DFT results

LaScAl2 in Fm-3m, cubic, neutral La vacancy, supercell of 32 atoms by PBEsol → electronic density of states near the Fermi level (within about 0.4 eV) 0.646 states/eV per atom
MgAg5Bi2Se8 in I-4m2, far pair by LDA → electronic density of states near the Fermi level (within about 0.4 eV) 0.525 states/eV per atom
CeRu2Ge2 in I4/mmm, tetragonal, neutral Ce vacancy, supercell of 25 atoms by PBEsol+SOC → electronic density of states near the Fermi level (within about 0.4 eV) 1.459 states/eV per atom, total spin magnetic moment of the cell 1.988 μB, maximum site-projected spin moment 0.441 μB, maximum magnitude of the site-projected orbital moment 0.461 μB
NbAu2 in P6/mmm, hexagonal, Nb-site vanadium, 1 in every 9 substituted by HSE06 → electronic density of states near the Fermi level (within about 0.4 eV) 0.309 states/eV per atom, spin polarisation of the electronic states near the Fermi level 11.51 %, maximum site-projected spin moment 2.572 μB